Simulation summary

crystal & space group & theory & result \\
\hline
rhombohedral VTcF6 & R-3, rhombohedral & HSE06 & calculated band gap 1.8 eV \\
rhombohedral ZnAlSbTe & R3m, rhombohedral & r2SCAN+rVV10 & bulk modulus 54 GPa \\
monoclinic CrV4O6 & C2/m, monoclinic & r2SCAN+U & energy of formation -2.3 eV/atom \\
orthorhombic CuAlCl4 & Pmn2_1, orthorhombic & r2SCAN+rVV10 & density 2.77 g/cm³; energy above competing phases 9 meV/atom; cohesive energy 3.63 eV/atom \\